HSE06 run on orthorhombic ordered Mg0.5Cd0.5Se0.25S0.75 (Pmc21) finished: computed electronic band gap = 2.54 eV
evGW0 run on monoclinic N3PSi (P21) finished: computed electronic band gap = 6.75 eV
HSEsol run on monoclinic AlSi2Te6Tl (C2) finished: computed electronic band gap = 1.51 eV
PBE run on cubic TaTi (Pm-3m) finished: computed electronic band gap = 0.00 eV
PBE run on tetragonal MnNPd2 (I4/mmm) finished: computed electronic band gap = 0.00 eV
HSE06 run on cubic CdF6Hf (Fm-3m) finished: computed electronic band gap = 8.01 eV
r2SCAN run on LiSrBi (F-43m) finished: computed electronic band gap = 1.65 eV
HSE06 run on triclinic BLiO3Zn (P1) finished: computed electronic band gap = 5.37 eV
HSE06 run on rhombohedral SbSeTeTl (R3m) finished: computed electronic band gap = 0.30 eV
r2SCANh run on tetragonal Be2H7La (P41212) finished: computed electronic band gap = 3.30 eV
HSE06 run on orthorhombic RbCH4(HF2) (Imm2) finished: computed electronic band gap = 8.58 eV
r2SCAN run on CsAgH2 (I4/mcm) finished: computed electronic band gap = 1.85 eV